DFT results

According to HSE06, Hf_Ta (3-fold site) in Ba5Ta4O15 (space group P-3m1) (1 of 4 replaced) (remark: doubtful: it includes the strain energy of another functional's geometry) has a substitution energy E_sub of 1.95 eV.